First-principles data

BEEF-vdW on rev-vdW-DF2 geometries run on pristine (111) facet of Rh, ordered monolayer of the phosphonic acid C6H6F9O3P (R-PO(OH)2 → RPO3H* + ½ H2, R = 1H,1H,2H,2H-perfluorohexyl), molecular coverage 3.22 nm⁻², 2 per periodic cell (remark: not checked against measurements) finished: reaction energy per molecule relative to the uncoated surface and gas-phase molecules (negative = favorable) = -1.35 eV, substrate workfunction (WF) before SAM deposition = 5.37 eV
rev-vdW-DF2 on r²SCAN+rVV10 geometries run on Si28B6P4O75 glass (a borophosphosilicate with Si, B and P in the atomic proportions 14:3:2), reaction P=O + H2 → P(H)-OH of one molecule with one P=O bond, at one 1.46 Å bond picked for a low transition state, with the attacked P bonded to O at 1.46, O at 1.55, O at 1.57 and O at 1.57 Å, and the double bond's O to 1 P (remark: barely checked against measurements; the glass is a bond-switching model; probably about 0.2 eV too low, to judge by coupled cluster on molecules; the highest of 2 saddles; a higher saddle may lie on the way) finished: energy of the transition state with respect to the separated reactants (free molecule and glass) = 1.41 eV, transition-state energy above the molecule's lowest state beside the bond = 1.13 eV
PBEsol run on a-InGaZnO4 terminated by OH at an areal density of 6.9 nm⁻², band of the O-H stretch of OH bonded to Ga (one mode per cell) at the reacting site before the step O-H* + AlMe3 → O-AlMe2* + CH4, slab model with a cell area of 1.2 nm² (remark: not checked against measurements; one small patch, and a learned potential made the glass) finished: IR intensity per cell with the field normal to the surface = 12 km/mol
PBE0-D3(BJ)//ωB97X-D3(BJ) run on gas-phase oxidative addition MoHCp(CO)2 + H2 → MoH3Cp(CO)2 (remark: the same calculation in ωB97M-V missed its lab check on transition metals' reaction enthalpies) finished: Δ_rH(298 K) = -116.0 kJ mol⁻¹
HSE06 run on 2H-AlN, complex formed by Zn substituting for Al and a H interstitial defect, charge -1, spin 1/2, about Cs symmetry, nucleus: Al with 4 N at 1.88 to 1.91 Å and 1 H at 1.96 Å, 1.96 Å from the atom with the most spin, mean of 2 alike (remark: this charge is never the stable one; the isotropic part lacks core polarization) finished: a_iso(²⁷Al) = -15.5 MHz, axial part b of the aluminum-27 hyperfine interaction (A∥ = A_iso + 2b) = 1.54 MHz
PBEsol run on hydroxylated m-HfO2(-111) with 2.3 terminal and 2.3 bridging OH groups per nm², band of the Hf-O stretch of OH bonded to Al and Hf (one mode per cell) at the reacting site after the step O-H* + AlMe3 → O-AlMe2* + CH4, slab model with a cell area of 1.3 nm² (remark: the product may have lower forms) finished: mean bond distance of the stretching bonds = 2.165 Å
PBEsol ΔSCF on r²SCAN geometries run on low quartz (SiO2), complex formed by Ge substituting for Si and a Li interstitial defect, charge -1, atom: O with 1 Si at 1.59 Å, 1 Li at 1.92 Å and 1 Ge at 1.94 Å, 1.7 Å from the defect (remark: such values missed their lab check) finished: O 1s core-level shift relative to the perfect crystal = -2.36 eV
DD-PBE0 on HSE06 geometries run on wurtzite GaN, Ag substituting for Ga, charge +1, spin 3/2, about C3v symmetry, nucleus: Ag with 4 N at 2.14 Å, part of the defect and with the most spin (remark: transition-metal guests' couplings missed their lab check; the orbital term is left out, and may be large) finished: anisotropic ¹⁰⁷Ag hyperfine constant b (A_∥ = a + 2b) = -0.28 MHz